Computed values

non-crystalline HfO₂ with 6.7 surface OH groups per square nanometer, reaction O-H* + GaCl3 → O-GaCl2* + HCl, in-plane cell area 1.19 nm², pressure of the gas 10 Pa by transition-state theory on rev-vdW-DF2//r2SCAN+rVV10 (remark: this method missed its lab check on sticking probabilities; a lower path may exist; an upper limit; includes a surface proton's move; one patch of a glass that a learned potential made; the products lie above the transition state; the saddle covers only an earlier part of the step; with estimated vibrations) → Arrhenius Ea of the reaction from the adsorbed state at 250 °C 1.15 eV, log10 k_fwd (k_fwd in s⁻¹, adsorbed reactant) at 250 °C 1.1
bare cubic-phase TaN(100) with a distortion, reaction [C5H14NSi]* + Hf(NMe2)4 → NMe2* + [C5H14NSi]Hf(NMe2)3* (Hf(NMe2)4 = tetrakis(dimethylamido)hafnium) at a full inhibitor layer of (dimethylamino)trimethylsilane (bound by SiMe3(NMe2) → SiC5H14N* + ½ H2; 1.9 per nm²), in-plane cell area 1.54 nm², pressure of the gas 10 Pa by transition-state theory on rev-vdW-DF2//r2SCAN+rVV10 (remark: not checked against measurements; an upper limit; from a constrained structure, not a true saddle; its electronic state is in doubt; the final products' energy is unknown; the ideal slab's distortion is peculiar to this cell; the true top may be higher; with estimated vibrations) → lg(r_net / s⁻¹) per site, competing pathways excluded, T = 150 °C -32.3, lg(r_net / s⁻¹) per site, competing pathways excluded, T = 250 °C -27.8, lg(r_net / s⁻¹) per site, competing pathways excluded, T = 350 °C -24.7